Calculated properties

We ran optB88-vdW//r²SCAN+rVV10 on AlCl3 adsorbed on a full inhibitor layer of (dimethylamino)trimethylsilane (bound by SiMe3(NMe2) + H* → SiC3H9* + C2H7N; 2.8 per nm²) on amorphous SiO2 with 4.1 OH per nm² (1.45 nm² cell) (remark: not checked against measurements; one patch of a glass that a learned potential made; the slab has a lower form) and found that its ΔE_ads for the molecularly adsorbed state (negative = stable) is -0.89 eV.